DFT results

Ta3Au2C2 (P-3m1), (10-10) surface by DFT (r2SCAN) (remark: on (10−10), O next to Ta, H to Au) => final-state energy for H2O dissociation onto adjacent sites (r2SCAN) -2.31 eV
(0001)-oriented Zr9Au4C6 surface (R-3m) by DFT (r2SCAN) (remark: on (0001), O next to Au, H to Au and Zr) => final-state energy for H2O dissociation onto adjacent sites (r2SCAN) 0.50 eV
(101)-oriented CsHg2 surface (Imma) by DFT (r2SCAN) (remark: on (101), next to Cs and Hg) => final-state energy for H2O dissociation onto adjacent sites (r2SCAN) 0.19 eV
(0001)-oriented Zr2Au2N surface (R-3m) by DFT (r2SCAN) (remark: on (0001), O next to Au, H to Au and Zr) => final-state energy for H2O dissociation onto adjacent sites (r2SCAN) 0.56 eV
(0001)-oriented Mg2Ti3N2 surface (P63/mmc) by DFT (r2SCAN) (remark: on (0001), next to Mg) => final-state energy for H2O dissociation onto adjacent sites (r2SCAN) -2.60 eV
(01-11)-oriented hexagonal lanthana surface by DFT (r2SCAN) (remark: on (01−11), O next to La, H to O) => final-state energy for H2O dissociation onto adjacent sites (r2SCAN) -1.43 eV
(001)-oriented FeNiB surface (C2) by DFT (r2SCAN) (remark: on the second side of (001), O next to Fe and Ni, H to B and Fe) => final-state energy for H2O dissociation onto adjacent sites (r2SCAN) -0.80 eV
(0001)-oriented Nb2HgC surface (P-3m1) by DFT (r2SCAN) (remark: on (0001), next to Hg) => final-state energy for H2O dissociation onto adjacent sites (r2SCAN) 0.96 eV